Computed values

[r2SCAN+U] Hg2WO4 (mercurous tungstate) (space group #15), (24-1) surface plane: surface formation energy = 0.33 J m-2
[DFT-r2SCAN] Li3Mn3Sn2 (space group P-3m1): shear modulus G = 35 GPa, E-modulus = 85 GPa
[DFT-r2SCAN] Sc2HfN3 (scandium hafnium nitride) (space group #71): mean atomic volume = 11.4 Å³ per atom
[DFT-HSE06] K2US4 (potassium uranium sulfide) (space group #139): theoretical min. direct gap = 1.32 eV, theoretical SOC-corrected band gap = 0.92 eV
[DFT-r2SCAN] BeB2O4 (space group #7): mean atomic volume = 7.0 Å³ per atom
[r2SCAN+rVV10] Li3SnGe2 (space group Cmmm), (010) surface: E_vac − E_F = 3.79 eV
[AMSET without the carriers' screening of phonons (r2SCAN's bands fitted to HSE06's, with spin-orbit coupling)] LaCo4Sn3Sb9 (lanthanum cobalt tin antimonide) (space group #146): fraction of electron scattering due to polar phonons in the pure crystal at 300 K = 96 %, AMSET n-type PF_best/PF_worst at 300 K and the optimal doping for the best axis = 1.0, peak n-type thermoelectric power factor S²σ at 300 K along the most favorable axis, from AMSET = 85.9 μW/(cm K²), σ (AMSET, n_e = 10¹⁹ cm⁻³, T = 300 K) = 273 S/cm, electron mobility at n = 10¹⁹ cm⁻³ and 300 K (AMSET) = 170 cm²/Vs
[DFT-r2SCAN] TaMo2Si6 (tantalum molybdenum silicide) (space group #139), (105) surface plane: surface formation energy = 2.33 J m-2
[r2SCAN+U] Tm2CuFeO6 (thulium copper iron oxide) (space group #14) (remark: 4f levels left out): theoretical min. direct gap = 0.38 eV, theoretical SOC-corrected band gap = 0.37 eV
[Boltzmann equation in PET-MAD, on a structure that the potential relaxed and DFT didn't] La3BiThO4Te (space group P4/nmm), temperature: 300: mean lattice thermal conductivity κ_L at 300 K (BTE, machine learning potential) = 7.04 W/(m K), κ_ph at 300 K along the most thermally conductive direction, from the BTE using a machine learning potential (MLP) = 9.60 W/(m K), lowest directional lattice thermal conductivity at 300 K from the Boltzmann transport equation with a machine-learning interatomic potential = 1.93 W/(m K), ratio of maximum to minimum directional lattice thermal conductivity at 300 K from the Boltzmann transport equation with a machine learning interatomic potential = 4.96, κ_L,avg (300 K, isotopically pure, BTE, MLIP) = 7.14 W/(m K), mean frequency-normalised phonon linewidth at 300 K from MLIP-based Boltzmann transport = 1.27 %
[r2SCAN+rVV10] CsRbKSb (cesium rubidium potassium antimonide) (space group #216): mean atomic volume = 40.9 Å³ per atom
[DFT-r2SCAN] CaMgB4 (calcium magnesium boride) (space group #191): formation enthalpy = -0.18 eV/atom
[r2SCAN+rVV10] LiAlO2 (lithium aluminate) (space group #62): net magnetization = 0.00 μB/atom
[DFT-r2SCAN] Cs2Sn2O3 (space group R-3m): incompressibility = 26 GPa
[DFT-HSE06] BiPbMgScLi2 (space group #160): theoretical min. direct gap = 1.36 eV, theoretical SOC-corrected band gap = 0.92 eV, theoretical density = 5.35 g/cm^3, decomposition energy ΔE_d (compound minus competing phases) = 92 meV per atom
[DFT-r2SCAN] Fe2SiS4 (iron silicon sulfide) (space group #111): theoretical min. direct gap = 0.91 eV [expt.: Fe2SiS4 (Pnma): band gap 1.54 eV (direct)]
[r2SCAN+rVV10] BaV2O6 (barium metavanadate) (space group #55): mean atomic volume = 12.8 Å³ per atom
[r2SCAN+rVV10] BaSe2 (barium diselenide) (space group #152): formation enthalpy = -1.58 eV/atom
[r2SCAN+rVV10] Rb4Mg3Hg3Te8 (rubidium magnesium mercury telluride) (space group #23): decomposition energy ΔE_d (compound minus competing phases) = 17 meV per atom
[the Bethe-Salpeter equation (on r2SCAN's bands)] CaSr3B8O16 (space group #32), gap: HSE06: lowest singlet exciton binding energy from the Bethe–Salpeter equation = 1.139 eV, ΔE_ST = 162.5 meV
[DFT-r2SCAN] NiPd3O8 (space group R-3m): theoretical density = 5.71 g/cm^3, decomposition energy ΔE_d (compound minus competing phases) = 27 meV per atom, cohesive energy (E_coh) = 3.84 eV/atom
[G0W0 with spin-orbit coupling] Cs3Bi2V3O12 (cesium bismuth vanadium oxide) (space group #9): theoretical bandgap energy = 4.78 eV
[DFT-r2SCAN] InNaGeSe4 (space group #82): high-frequency dielectric constant ε_∞ (r2SCAN) = 5.88
[DFT-r2SCAN] intermetallic LiY2Au6 (space group #139): root mean square Fermi velocity = 7.40 10⁵ m/s, intraband plasma frequency for a-axis polarisation = 4.57 eV, intraband plasma frequency for b-axis polarisation = 4.57 eV, plasma energy along the c direction = 4.72 eV